Calculated properties

When the ligand transfer F* + Hhfac → hfac* + HF, which hands hfac to a top Si atom (originally bonded to 3 O and 1 F) on α-cristobalite SiO2(101) with 4.9 F per nm² (1.63 nm² cell) is calculated with RPBE//r2SCAN+rVV10 (remark: r2SCAN+rVV10 missed its lab check on barriers), the forward activation barrier starting from the adsorbed reactant is 1.80 eV, the energy of the transition state relative to the isolated reactants is 2.12 eV, the reverse reaction barrier with the products still adsorbed is 0.12 eV and the overall activation barrier including product desorption (maximum energy increase from any state to a subsequent one) is 2.12 eV.
When the etch step (*Ge)2SiF2 + F(g) → (*Ge)SiF3 + *Ge• (F• breaking the Si-Ge back bond, from the Si side; once the site has reacted with 1 F2; Ge in place of three of the site's Si neighbours) on Si(100)-(2×1) surface with every surface dimer terminated by one F per atom (1.18 nm^2 surface supercell) is calculated with rev-vdW-DF2//r2SCAN+rVV10 (remark: r2SCAN+rVV10 missed its lab check on barriers; a barrierless path may exist; its electronic state is in doubt; semilocal DFT tends to lower or remove radicals' barriers; the path was followed in a higher electronic state; the saddle covers only a later part of the step), the forward activation energy, relative to the initial state (IS) is 0.03 eV and the energy of the transition state relative to the isolated reactants is -3.81 eV.
When the reaction BuSH → SBu* + H* (by S-H scission, with the H going to the surface's O; BuSH = butanethiol) on (2×2) oxygen-covered Ru(0001) surface (¼ ML in threefold hcp sites) (simulation cell cross-section 1.01 nm²) is calculated with rev-vdW-DF2//r2SCAN+rVV10 (remark: r2SCAN+rVV10 missed its lab check on barriers), the ETS − EIS, with the adsorbed state as initial state (IS) is 0.51 eV and the apparent barrier (transition state vs. separated reactants) is -1.16 eV.
When the reaction Si2H6 → SiH2(SiH3)* + H* on bare Si0.5Ge0.5(100), with buckled dimers (p(2×2)) (1.22 nm² cell) is calculated with HSE06-D3(BJ)//r2SCAN+rVV10 (remark: r2SCAN+rVV10 missed its lab check on barriers; a lower path may exist; one random arrangement of the alloy), the ETS − EIS, with the adsorbed state as initial state (IS) is 0.32 eV and the apparent barrier (transition state vs. separated reactants) is -0.50 eV.
We ran rev-vdW-DF2 on r2SCAN+rVV10 geometries on the reaction Si-O + HBr → Si-Br + H-O of one molecule with one Si-O bond in Si2N2O in non-crystalline form (for the bond that gave the lowest TS in the search) (remark: barely checked against measurements; a learned potential made the glass; probably about 0.2 eV too low, to judge by coupled cluster on molecules; the attacked bond doesn't fully break) and found that its activation barrier ΔE‡ referenced to the molecule's most stable precursor state at the bond is 0.26 eV.
We ran rev-vdW-DF2//r2SCAN+rVV10 on the reaction BuSH → SBu* + H* (by S-H scission; BuSH = butanethiol) on monoclinic HfO2(001) after amination to coverages of 3.8 nm⁻² bridging NH2 and 3.8 nm⁻² bridging OH (simulation cell cross-section 1.06 nm²) (remark: r2SCAN+rVV10 missed its lab check on barriers; the slab has a lower form) and found that its ETS − EIS, with the adsorbed state as initial state (IS) is 0.29 eV and its apparent barrier (transition state vs. separated reactants) is -0.41 eV.
We ran RPBE//r2SCAN+rVV10 on the reaction Hf(NEtMe)4 → C12H31HfN4* + H* (by C-H scission; Hf(NEtMe)4 = tetrakis(ethylmethylamido)hafnium) on clean Cu(111) (simulation cell cross-section 1.48 nm²) (remark: r2SCAN+rVV10 missed its lab check on barriers) and found that its ETS − EIS, with the adsorbed state as initial state (IS) is 0.54 eV and its apparent barrier (transition state vs. separated reactants) is 2.16 eV.
When the etch step (*F)2(*O)2(*OH)Zn → the surface without it + ZnF2(g) (ZnF2 leaving; once the site has reacted with 2 HF) on bare a-InGaZnO4 (1.16 nm^2 surface supercell) is calculated with ωB97M-V//r2SCAN+rVV10 (remark: not checked against measurements; one patch of a glass that a learned potential made; other bonds change too; the products lie above the transition state; the saddle covers only part of the step), the barrier height is 1.20 eV and the overall activation barrier including product desorption (maximum energy increase from any state to a subsequent one) is 2.99 eV.